Within r²SCAN+rVV10, the reaction O-H* + MoCl5 → O-MoCl4* + HCl at a full inhibitor layer of (tert-butyl)(dimethylamino)dimethylsilane (bound by SiMe2(tBu)(NMe2) + H* → SiC6H15* + C2H7N; 2.1 per nm²) on amorphous SiO2 surface bearing 4.1 OH groups per nm² (lateral cell area: 1.45 nm²) (remark: one patch of a glass that a learned potential made; the slab has a lower form) is found to have a d(H–Cl) of the reacting pair at the TS of 1.86 Å, a d(Mo–O) of the reacting pair at the TS of 1.97 Å, a transition-state O···H separation, minimum of 3 reacting pairs of 1.00 Å, a longest of the 3 reacting O–H distances at the transition state of 1.74 Å and a d(Mo–Cl) of the reacting pair at the TS of 2.47 Å.